[harmonic transition-state theory on optB88-vdW//rev-vdW-DF2] reaction CH3CH2C(O)CHCCHCHCH* + O* → CH3CHC(O)CHCCHCHCH* + OH* on the Ru(0001) surface (remark: the same calculation in rev-vdW-DF2 missed its lab check on barriers; the barrier may be too low, as DFT didn't follow the whole path): log10 of the forward rate constant in s⁻¹ (200 °C, per site at unit coverages) = 2.0, log10 of the forward rate constant in s⁻¹ (300 °C, per site at unit coverages) = 3.9, log10 of the forward rate constant in s⁻¹ (400 °C, per site at unit coverages) = 5.2, log10 of the backward rate constant in s⁻¹ (300 °C, per site at unit coverages) = 5.7
[harmonic transition-state theory on rev-vdW-DF2] elementary step *PF → *F + *P on Co(0001) (remark: this method missed its lab check on barriers): log10 of the forward rate constant in s⁻¹ (200 °C) = 5.2, log10 of the forward rate constant in s⁻¹ (300 °C) = 6.6, log10 of the forward rate constant in s⁻¹ (400 °C) = 7.6, log10 of the backward rate constant in s⁻¹ (300 °C, per site at unit coverages) = 5.5
[harmonic transition-state theory on optB88-vdW//rev-vdW-DF2] the reaction CH2CHCCH2* → CH2CHCCH* + H* on Mo(110) (remark: the same calculation in rev-vdW-DF2 missed its lab check on barriers): log10 of the forward rate constant in s⁻¹ (200 °C) = 10.6, log10 of the forward rate constant in s⁻¹ (300 °C) = 11.1, log10 of the forward rate constant in s⁻¹ (400 °C) = 11.5, log10 of the backward rate constant in s⁻¹ (300 °C, per site at unit coverages) = 4.4
[harmonic transition-state theory on rev-vdW-DF2] reaction IrCl(CO)3* + Si* → Ir(CO)3* + SiCl* on the Ir(111) surface (remark: this method missed its lab check on barriers): log10 of the forward rate constant in s⁻¹ (200 °C, per site at unit coverages) = 9.2, log10 of the forward rate constant in s⁻¹ (300 °C, per site at unit coverages) = 9.8, log10 of the forward rate constant in s⁻¹ (400 °C, per site at unit coverages) = 10.3, log10 of the backward rate constant in s⁻¹ (300 °C, per site at unit coverages) = 3.1
[harmonic transition-state theory on optB88-vdW//rev-vdW-DF2] CH2CNH(ads) → CHCNH(ads) + H(ads) on the Rh(111) surface (remark: the same calculation in rev-vdW-DF2 missed its lab check on barriers): log10 of the forward rate constant in s⁻¹ (200 °C) = 6.3, log10 of the forward rate constant in s⁻¹ (300 °C) = 7.5, log10 of the forward rate constant in s⁻¹ (400 °C) = 8.4, log10 of the backward rate constant in s⁻¹ (300 °C, per site at unit coverages) = 7.9, log10 of the reaction probability per collision from the gas (300 °C) = 0.0
[harmonic transition-state theory on RPBE//rev-vdW-DF2] reaction Ni(CH3N(CH3)CH2CHN(CH3)CH3)* → Ni* + CH3N(CH3)CH2CHN(CH3)CH3* on Ni-terminated δ-Ni2Si(100) (axes b < a < c): log10 of the forward rate constant in s⁻¹ (200 °C) = 6.4, log10 of the forward rate constant in s⁻¹ (300 °C) = 7.6, log10 of the forward rate constant in s⁻¹ (400 °C) = 8.4, log10 of the backward rate constant in s⁻¹ (300 °C, per site at unit coverages) = 8.5
[harmonic transition-state theory on RPBE//rev-vdW-DF2] reaction Mo((CH3)3CN)(N(CH3)2)* → Mo(N(CH3)2)* + (CH3)3CN* on Si-terminated tetragonal MoSi2(112) (remark: an earlier saddle may be higher; the saddle is mainly another motion than the bond's breaking): log10 of the forward rate constant in s⁻¹ (200 °C) = -3.6, log10 of the forward rate constant in s⁻¹ (300 °C) = -0.9, log10 of the forward rate constant in s⁻¹ (400 °C) = 1.1, log10 of the backward rate constant in s⁻¹ (300 °C, per site at unit coverages) = 1.9
[harmonic transition-state theory on r2SCAN+rVV10//rev-vdW-DF2] the reaction SiClI* → SiI* + Cl* on Si-terminated CoSi2(111) (remark: the same calculation in rev-vdW-DF2 missed its lab check on barriers): log10 of the forward rate constant in s⁻¹ (200 °C) = 4.9, log10 of the forward rate constant in s⁻¹ (300 °C) = 6.3, log10 of the forward rate constant in s⁻¹ (400 °C) = 7.3, log10 of the backward rate constant in s⁻¹ (300 °C, per site at unit coverages) = 4.2
[harmonic transition-state theory on optB88-vdW//rev-vdW-DF2] reaction TaH3(Cp)* → TaH2(Cp)* + H* on N-terminated ε-TaN(10-11) (remark: the same calculation in rev-vdW-DF2 missed its lab check on barriers): log10 of the forward rate constant in s⁻¹ (200 °C) = 8.0, log10 of the forward rate constant in s⁻¹ (300 °C) = 9.0, log10 of the forward rate constant in s⁻¹ (400 °C) = 9.7, log10 of the backward rate constant in s⁻¹ (300 °C, per site at unit coverages) = 4.3
[harmonic transition-state theory on r2SCAN+rVV10//rev-vdW-DF2] the reaction Al(CH3CH(CH2)CH3)Cl* → AlCl* + CH3CH(CH2)CH3* on Al-terminated Al3Ti(110) (remark: the same calculation in rev-vdW-DF2 missed its lab check on barriers): log10 of the forward rate constant in s⁻¹ (200 °C) = 7.9, log10 of the forward rate constant in s⁻¹ (300 °C) = 9.0, log10 of the forward rate constant in s⁻¹ (400 °C) = 9.5, log10 of the backward rate constant in s⁻¹ (300 °C, per site at unit coverages) = 13.1
[harmonic transition-state theory on r2SCAN+rVV10//rev-vdW-DF2] the reaction SiCl2N(C(CH3)(NCH(CH3)2))(CH(CH3)2)* → SiClN(C(CH3)(NCH(CH3)2))(CH(CH3)2)* + Cl* on Ni/Si-terminated NiSi(111) (remark: the same calculation in rev-vdW-DF2 missed its lab check on barriers; the barrier may be too low, as DFT didn't follow the whole path): log10 of the forward rate constant in s⁻¹ (200 °C) = 10.2, log10 of the forward rate constant in s⁻¹ (300 °C) = 10.6, log10 of the forward rate constant in s⁻¹ (400 °C) = 10.8
[harmonic transition-state theory on optB88-vdW//rev-vdW-DF2] formation of cyclo[CCHCHCHCHCH]* and OH* from C6H6* and O* on the (110) surface of tungsten (remark: the same calculation in rev-vdW-DF2 missed its lab check on barriers): log10 of the forward rate constant in s⁻¹ (200 °C, per site at unit coverages) = -2.5, log10 of the forward rate constant in s⁻¹ (300 °C, per site at unit coverages) = 0.2, log10 of the forward rate constant in s⁻¹ (400 °C, per site at unit coverages) = 2.0, log10 of the backward rate constant in s⁻¹ (300 °C, per site at unit coverages) = 10.8
[harmonic transition-state theory on rev-vdW-DF2] the reaction Al(C2H5)* + H* → Al* + C2H6* on Al/Ir-terminated IrAl(110) (remark: this method missed its lab check on barriers): log10 of the forward rate constant in s⁻¹ (200 °C, per site at unit coverages) = -7.1, log10 of the forward rate constant in s⁻¹ (300 °C, per site at unit coverages) = -3.7, log10 of the forward rate constant in s⁻¹ (400 °C, per site at unit coverages) = -1.3, log10 of the backward rate constant in s⁻¹ (300 °C, per site at unit coverages) = 3.4